DFT results

[DFT-PBEsol] TiTa2NbC4 (space group R3m), -1% biaxial strain in the (0001) plane: volume = 10.6 Å³ per atom